{"compound": "Ru₂GaP", "space_group": "P2₁, monoclinic", "system": "under uniaxial strain of -2% in the [001] direction", "method": "DFT-PBEsol", "V/N [Å³/atom]": 13.4}